Within optB88-vdW, BiV2F9 (P321) (remark: doubtful: it includes the strain energy of another functional's geometry) is found to have a heat of formation of -3.0 eV per atom.